crystal  symmetry  theory  sizes of spin moments (with spin-orbit coupling, Np) [μB]  net spin moment (with spin-orbit coupling) [μB per formula unit]
monoclinic NaTl2NpCl6  C2/m  r2SCAN+U  3.57  3.88